First-principles data

Q: What does r²SCAN give for V5NiRu6 in Immm?
A: The single-crystal elastic constant C11 is 404 GPa, the single-crystal elastic constant C12 is 225 GPa, the single-crystal elastic constant C13 is 157 GPa, the single-crystal elastic constant C22 is 307 GPa, the single-crystal elastic constant C23 is 205 GPa and the single-crystal elastic constant C33 is 397 GPa.

Task: estimate the r²SCAN result for CuMgP2O7 in C2.
Answer: single-crystal elastic constant C44 64.9 GPa, single-crystal elastic constant C55 76.9 GPa, single-crystal elastic constant C66 36.1 GPa, single-crystal elastic constant C15 20.6 GPa, single-crystal elastic constant C25 25.1 GPa and single-crystal elastic constant C35 44.9 GPa